Calculated properties

At the r2SCAN+rVV10 level, Al in place of Hf at the head-to-tail 90° domain wall on (011) in polar orthorhombic (Pca21) HfO2 (a twin that exchanges b and c, by the operation (a,c,b), charge -1, defect at (0, 0, 0) of the non-polar parent's cell, one defect per 74 Å² of wall) shows a d<sub>min</sub>(Al) at the lowest-energy domain-wall site of 1.92 Å, a Bader atomic charge of Al in the minimum-energy configuration at the domain wall of 2.60 e, a d<sub>min</sub>(Al) in the preferred domain of 1.91 Å and an AIM charge of Al (Bader partitioning) in the domain of lowest energy of 2.60 e.

At the r2SCAN+rVV10 level, Al_Ti substitutional defect at the 180° DW on (100) in tetragonal BaTiO<sub>3</sub> (a and b constrained to SrTiO<sub>3</sub> substrate values, total defect charge q = -1, defect at x, y, z = (0.5, 0.5, 0.5) in the non-polar parent phase cell, one per 65 Å² of wall area) shows a d<sub>min</sub>(Al) at the lowest-energy domain-wall site of 1.88 Å, a Bader atomic charge of Al in the minimum-energy configuration at the domain wall of 2.58 e, a d<sub>min</sub>(Al) in the preferred domain of 1.86 Å and an AIM charge of Al (Bader partitioning) in the domain of lowest energy of 2.58 e.

According to r2SCAN+rVV10, an Al_Hf + V_O complex at the (100)-plane 180° domain wall in Pca2₁ orthorhombic Hf<sub>0.5</sub>Zr<sub>0.5</sub>O<sub>2</sub> (tetragonal mode reversed, polar layers unshifted, cations ordered in alternating (001) planes, net defect charge +1, positions (0, 0, 0) and (0.25, -0.25, -0.25) in the non-polar parent unit cell, O site with CN = 3, 51 Å² of wall per defect pair) (remark: the defect changes its form as the wall passes) has a d<sub>min</sub>(Al) at the lowest-energy domain-wall site of 1.86 Å, a Bader atomic charge of Al in the minimum-energy configuration at the domain wall of 2.59 e, a d<sub>min</sub>(Al) in the preferred domain of 1.84 Å and an AIM charge of Al (Bader partitioning) in the domain of lowest energy of 2.58 e.